compound	symmetry	case	theory	density of states within about 0.2 eV of the Fermi level [states/eV per atom]	mean Fermi velocity [10⁵ m/s]	Drude plasma energy (mean over directions) [eV]	Drude plasma energy (in the basal plane) [eV]	Drude plasma energy (along c) [eV]	resistivity times mean free path, ρλ (mean over directions) [10⁻¹⁶ Ω m²]
Ba1 Cu1 Li1 Si1	R3m, no. 160	using the BaPdCuSi cell parameters	DFT-PBEsol	0.436	4.510	3.606	4.059	2.458	20.24